Crystal; Space group; Functional; Remark; Bulk elastic modulus [GPa]; lab value
rhombohedral Fe4Ni; R-3m, No. 166; PBEsol; doubtful; 210; Fe0.8Ni0.2 (alloy, ε (hcp), P63/mmc): bulk modulus = 171.8 GPa (high-pressure phase, extrapolated to zero pressure, diamond-anvil XRD)
tetragonal Cr8Ru; I4/mmm, No. 139; PBEsol; -; 287; -
orthorhombic Al2In2PSb3; Cmm2, No. 35; MACE-MPA-0 (machine-learned potential); -; 51; -
TiMnFePt; F-43m; PBEsol; -; 199; -
tetragonal Ba2BiCu3O6; P4/mmm, No. 123; MACE-MPA-0 (machine-learned potential); -; 68; -
orthorhombic As2La4PSb; Cmmm, No. 65; SevenNet-l3i5 (machine-learned potential); -; 64; -
ScPO4; Cmcm; SevenNet-l3i5 (machine-learned potential); -; 87; -
La2GaAl5; Amm2; PET-MAD-S 1.6 (machine-learned potential); -; 57; -
tetragonal AsBrSr2; I4_1/amd, No. 141; SevenNet-0 (machine-learned potential); -; 39; -
monoclinic AuBaSbTe3; P2_1/m, No. 11; PBEsol; -; 33; -
orthorhombic Co5FeZr6; Cmmm, No. 65; EAM (force field); -; 137; -
monoclinic Ba5CaO6; C2/m, No. 12; MACE-MPA-0 (machine-learned potential); -; 67; -